DFT results

TaVCSi (R3m), at 10 GPa by SCAN → density of states within about 0.2 eV of the Fermi energy 0.873 states/eV per atom, average band velocity magnitude at E_F 3.524 10⁵ m/s
In2Sn5 (C2/m), +2% uniaxial strain along [100] by RPBE → density of states within about 0.2 eV of the Fermi energy 0.507 states/eV per atom